* HfMgLi2O4 (I-4m2): DFT-r2SCAN net moment 0.00 μB per atom
* OsSi2 (C2/m): DFT-r2SCAN net moment 0.00 μB per atom
* ordered IrSn1.5Ge0.5 (R3m): DFT-r2SCAN net moment 0.00 μB per atom
* KRu11O44(IO3) (P1): optB86b-vdW net moment 0.00 μB per atom
* CdTiO3 (R3c): DFT-r2SCAN net moment 0.00 μB per atom
* Pd3As (I-4): DFT-HSE06 net moment 0.00 μB per atom
* Sc3Co4Al (I4/mmm): DFT-r2SCAN net moment 0.00 μB per atom
* ScIn4O6HCl4 (P21/m): optB86b-vdW net moment 0.00 μB per atom
* Lu2WO6 (P2/c): r2SCAN+U net moment 0.00 μB per atom
* IrCu8Ba7Si16O48 (P1): DFT-HSE06 (remark: the magnetic order is undecided) net moment 0.01 μB per atom
* Na2Li9Ti19WB48 (P6mm): DFT-r2SCAN net moment 0.00 μB per atom
* Pt3Ir3Ni2 (P4/nmm): DFT-r2SCAN (remark: the magnetic order is undecided) net moment 0.35 μB per atom
* In2SeS2 (I41md): HSEsol net moment 0.00 μB per atom
* Pd2W (I4/mmm): DFT-r2SCAN net moment 0.00 μB per atom
* Ca2SF2 (P-3m1): DFT-r2SCAN net moment 0.00 μB per atom
* YSr2N2 (R-3m): r2SCAN+rVV10 net moment 0.00 μB per atom
* RbLi4Ti16Ga14Al4 (P4/mmm): r2SCAN+rVV10 net moment 0.00 μB per atom
* W7Fe8RuSi8 (F-43m): DFT-r2SCAN net moment 0.00 μB per atom
* NbLaO4 (I41/a): DFT-r2SCAN net moment 0.00 μB per atom
* Ti4C3Bi (P21/m): DFT-r2SCAN (remark: the magnetic order is undecided) net moment 0.00 μB per atom
* BaCe2ZrN4 (Cmmm): DFT-r2SCAN (remark: the magnetic order is undecided) net moment 0.18 μB per atom
* Mg13Ni4VO18 (P4/nmm): r2SCAN+U (remark: the magnetic order is undecided) net moment 0.00 μB per atom
* Ce2AsO2 (I4/mmm): DFT-r2SCAN (remark: the magnetic order is undecided) net moment 0.00 μB per atom
* Cd26CuSe26At (F-43m): HSEsol net moment 0.00 μB per atom
* Ba3RuO5 (P4/mmm): DFT-r2SCAN (remark: the magnetic order is undecided) net moment 0.22 μB per atom
* GaHfMgScB5 (P-3m1): DFT-r2SCAN net moment 0.00 μB per atom
* Zr2InKTe4 (R-3m): DFT-r2SCAN (remark: the magnetic order is undecided) net moment 0.15 μB per atom
* CdI2-type GeI2: DFT-HSE06 net moment 0.00 μB per atom
* AlW2B2 (Cmmm): DFT-r2SCAN net moment 0.00 μB per atom
* VCr2Li3O6 (C2/m): r2SCAN+U (remark: the magnetic order is undecided) net moment 0.33 μB per atom
* AlWO4F (C2/c): r2SCAN+rVV10 net moment 0.00 μB per atom
* WCu3AsSe3 (Pma2): DFT-r2SCAN net moment 0.00 μB per atom